Calculated properties

Task: estimate the DFT-HSE06 result for Ag_i diffusion in hexagonal BN (net charge 0, unpaired electrons: 1) (remark: this method missed its lab check).
Answer: ΔEm for migration in the (0 0 1) plane 0.07 eV

Task: estimate the DFT-r2SCAN result for Pt_i diffusion in anatase TiO2 (doubly positive).
Answer: 3D migration barrier 1.69 eV